Task: estimate the r²SCAN result for trigonal As$_2$CrTi in P-3m1.
Answer: elastic shear modulus 71 GPa and Young modulus 173 GPa

Q: What does r²SCAN give for monoclinic Ge$_2$NiRh in P2$_1$/m?
A: The elastic shear modulus is 67 GPa and the Young modulus is 177 GPa.

Task: estimate the r²SCAN result for fcc titanium.
Answer: elastic shear modulus 34 GPa and Young modulus 90 GPa
In the lab, Ti (P63/mmc) shows a shear modulus of 43.8 GPa (293 K). In the lab, Ti (α, hcp, P63/mmc) shows a Young's modulus of 116 GPa (annealed).

Task: estimate the r²SCAN result for tetragonal Cd$_4$MgO$_5$ in I4/m.
Answer: elastic shear modulus 60 GPa and Young modulus 159 GPa

Task: estimate the r²SCAN result for K2Mo3Se18 in P21.
Answer: elastic shear modulus 8 GPa and Young modulus 20 GPa

Q: What does r²SCAN give for orthorhombic CaPtSn in Pnma?
A: The elastic shear modulus is 32 GPa and the Young modulus is 85 GPa.

Q: What does r²SCAN give for tetragonal TeZr$_3$ in I-4?
A: The elastic shear modulus is 43 GPa and the Young modulus is 114 GPa.

Q: What does r2SCAN+rVV10 give for monoclinic CuC$_2$N$_4$H$_3$ in P2$_1$/c?
A: The elastic shear modulus is 13 GPa and the Young modulus is 35 GPa.